compound; system; method; remark; σ_peak (O K-edge absorption, 1st of 3 peaks) [Mb]; O K-edge absorption cross section at the 2nd of 3 peaks [Mb]; σ_abs at the 3rd of 3 O K-edge peaks [Mb]
low-density a-InGaZnO4 model with ρ = 4.75 g·cm⁻³; O atom (neighbours Ga at 1.82 Å (which has 4 O), In at 2.13 Å (5 O), In at 2.22 Å (5 O)), undefected host, quenched structure no. 2, broadening width 1 eV, energies corrected to reproduce the experimental peak in ZnO; LAK with a full core hole on r2SCAN geometries; "not checked against measurements; a learned potential made the glass"; 0.97; 0.79; 0.40